Calculated properties

r2SCAN+rVV10 predicts that an amorphous solid of 48.0% SiO2, 52.0% PbO by moles (remark: a learned potential made the glass) has a harmonic heat capacity (100 K) of 0.158 J/(g K), a harmonic heat capacity (150 K) of 0.209 J/(g K), a harmonic heat capacity (200 K) of 0.248 J/(g K), a harmonic heat capacity (250 K) of 0.280 J/(g K), a harmonic heat capacity (300 K) of 0.305 J/(g K) and a harmonic heat capacity (400 K) of 0.341 J/(g K).
r²SCAN gives glassy Co-B-P (34 at.% B and 9 at.% P, balance Co) (remark: a learned potential made the glass) a harmonic heat capacity (100 K) of 0.209 J/(g K), a harmonic heat capacity (150 K) of 0.322 J/(g K), a harmonic heat capacity (200 K) of 0.402 J/(g K), a harmonic heat capacity (250 K) of 0.457 J/(g K), a harmonic heat capacity (300 K) of 0.495 J/(g K) and a harmonic heat capacity (400 K) of 0.542 J/(g K).
r2SCAN+rVV10 gives amorphous Si75Y25 oxynitride with 40% N (remark: a learned potential made the glass) a harmonic heat capacity (100 K) of 0.202 J/(g K), a harmonic heat capacity (150 K) of 0.325 J/(g K), a harmonic heat capacity (200 K) of 0.430 J/(g K), a harmonic heat capacity (250 K) of 0.518 J/(g K), a harmonic heat capacity (300 K) of 0.590 J/(g K) and a harmonic heat capacity (400 K) of 0.697 J/(g K).
r2SCAN+rVV10 predicts that amorphous Zn₁₉.₅In₁₄.₈Sn₈O₅₇.₇ (remark: a learned potential made the glass) has a harmonic heat capacity (500 K) of 0.469 J/(g K) and a harmonic heat capacity (600 K) of 0.482 J/(g K).
r²SCAN predicts that amorphous Fe57B22Ni14Si7 (remark: a learned potential made the glass) has a harmonic heat capacity (500 K) of 0.526 J/(g K) and a harmonic heat capacity (600 K) of 0.536 J/(g K).
r2SCAN+rVV10 gives amorphous Hf₁₀.₄Zr₈.₇Ti₈Al₇.₆O₆₅.₄ (remark: a learned potential made the glass) a harmonic heat capacity (100 K) of 0.158 J/(g K), a harmonic heat capacity (150 K) of 0.250 J/(g K), a harmonic heat capacity (200 K) of 0.326 J/(g K), a harmonic heat capacity (250 K) of 0.384 J/(g K), a harmonic heat capacity (300 K) of 0.427 J/(g K) and a harmonic heat capacity (400 K) of 0.483 J/(g K).
r2SCAN+rVV10 gives amorphous Si₂₆.₃Na₁₄.₁O₅₉.₆ (remark: a learned potential made the glass) a harmonic heat capacity (500 K) of 1.01 J/(g K) and a harmonic heat capacity (600 K) of 1.06 J/(g K).
r2SCAN+rVV10 predicts that amorphous Sn₂₀.₈Ga₇.₉Al₇.₂O₆₄.₂ (remark: a learned potential made the glass) has a harmonic heat capacity (500 K) of 0.517 J/(g K) and a harmonic heat capacity (600 K) of 0.537 J/(g K).
r2SCAN+rVV10 gives amorphous Si₂₆.₅Na₁₃.₇O₅₉.₈ (remark: a learned potential made the glass) a harmonic heat capacity (100 K) of 0.337 J/(g K), a harmonic heat capacity (150 K) of 0.496 J/(g K), a harmonic heat capacity (200 K) of 0.620 J/(g K), a harmonic heat capacity (250 K) of 0.720 J/(g K), a harmonic heat capacity (300 K) of 0.802 J/(g K) and a harmonic heat capacity (400 K) of 0.925 J/(g K).
r2SCAN+rVV10 gives amorphous Ge26Si23Te51 (remark: a learned potential made the glass) a harmonic heat capacity (500 K) of 0.269 J/(g K) and a harmonic heat capacity (600 K) of 0.271 J/(g K).
r2SCAN+rVV10 gives amorphous Ta₂₀.₈Hf₅.₅Y₄.₃O₆₉.₄ (remark: a learned potential made the glass) a harmonic heat capacity (100 K) of 0.131 J/(g K), a harmonic heat capacity (150 K) of 0.191 J/(g K), a harmonic heat capacity (200 K) of 0.237 J/(g K), a harmonic heat capacity (250 K) of 0.272 J/(g K), a harmonic heat capacity (300 K) of 0.299 J/(g K) and a harmonic heat capacity (400 K) of 0.333 J/(g K).
r2SCAN+rVV10 predicts that amorphous Hf–Si–O–N (20 at.% Hf, 18.5 at.% Si, 30.8 at.% O and 30.8 at.% N) (remark: a learned potential made the glass) has a harmonic heat capacity (500 K) of 0.415 J/(g K) and a harmonic heat capacity (600 K) of 0.436 J/(g K).
r2SCAN+rVV10 gives amorphous Si:H (74 at.% Si and 26 at.% H, ρ = 2.096 g/cm³) (remark: a learned potential made the glass) a harmonic heat capacity (100 K) of 0.314 J/(g K), a harmonic heat capacity (150 K) of 0.488 J/(g K), a harmonic heat capacity (200 K) of 0.630 J/(g K), a harmonic heat capacity (250 K) of 0.736 J/(g K), a harmonic heat capacity (300 K) of 0.814 J/(g K) and a harmonic heat capacity (400 K) of 0.913 J/(g K).
r2SCAN+rVV10 gives amorphous Si₁₉.₄P₈.₂Al₅.₃O₆₇.₂ (remark: a learned potential made the glass) a harmonic heat capacity (100 K) of 0.264 J/(g K), a harmonic heat capacity (150 K) of 0.413 J/(g K), a harmonic heat capacity (200 K) of 0.539 J/(g K), a harmonic heat capacity (250 K) of 0.646 J/(g K), a harmonic heat capacity (300 K) of 0.735 J/(g K) and a harmonic heat capacity (400 K) of 0.872 J/(g K).
r2SCAN+rVV10 predicts that amorphous Ti₂₃.₇Zr₉.₇O₆₆.₇ (remark: a learned potential made the glass) has a harmonic heat capacity (500 K) of 0.713 J/(g K) and a harmonic heat capacity (600 K) of 0.740 J/(g K).
r2SCAN+rVV10 gives amorphous SiC₁.₇₇₈ (ρ = 2.043 g/cm³) (remark: a learned potential made the glass) a harmonic heat capacity (500 K) of 1.06 J/(g K) and a harmonic heat capacity (600 K) of 1.14 J/(g K).